Task: estimate the OFR2 result for an aluminum substitutional on scandium (site 1 of 2) in Sc2YN3 (space group Pmmn, no. 59) (1 of 8 replaced) (remark: doubtful: it includes the strain energy of another functional's geometry).
Answer: energy of substitution 2.63 eV

Q: What does r²SCAN+SOC give for a niobium substitutional on hafnium in IrHfCa (space group P4/nmm, no. 129) (1 of 8 replaced)?
A: The energy of substitution is 0.72 eV.

Q: What does DFT (LDA) give for a germanium substitutional on phosphorus in TiP2O6F2 (space group P-3, no. 147) (1 of 6 replaced) (remark: doubtful: it includes the strain energy of another functional's geometry)?
A: The energy of substitution is 4.77 eV.

Q: What does DFT-r2SCAN give for a hafnium substitutional on scandium (11-fold site) in RuSc6P2 (space group P31m, no. 157) (1 of 18 replaced)?
A: The energy of substitution is 0.28 eV.

Task: estimate the DFT-HSE06 result for a hafnium substitutional on zirconium in Pt2IrZr (space group P4/mmm, no. 123) (1 of 8 replaced).
Answer: energy of substitution -0.13 eV

Q: What does PET-OMat-S (machine-learned potential) give for a scandium substitutional on tin in rhombohedral cadmium metastannate (1 of 8 replaced)?
A: The energy of substitution is -3.25 eV.

Task: estimate the TM result for a gallium substitutional on germanium in GeSi2 (space group P63/mmc, no. 194) (1 of 12 replaced) (remark: doubtful: it includes the strain energy of another functional's geometry).
Answer: energy of substitution 0.30 eV

Q: What does PET-OMAD-S (machine-learned potential) give for Ge substituting for In (site 1 of 2) in In3Te4 (space group R-3m) (1 in 12) (remark: doubtful: it includes the strain energy of another functional's geometry)?
A: The energy of substitution is 0.52 eV.